First-principles data

crystal & space group & case & theory & electronic density of states near the Fermi level (within about 0.2 eV) [states/eV per atom] \\
\hline
hexagonal close-packed zirconium(11$\bar{2}$0) & - & t$_{film}$ = 4.8 Å & r2SCAN & 1.555 \\
monoclinic AgPt$_{3}$Au$_{2}$(100) & C2 & t$_{film}$ = 7.0 Å & r2SCAN & 0.663 \\
LaPd2Ge2 & I4/mmm & (100) surface, 4.3 Å film & PBEsol & 0.833 \\
cubic MoRuSi(110) & F$\bar{4}$3m & t$_{film}$ = 6.1 Å & r2SCAN & 0.756 \\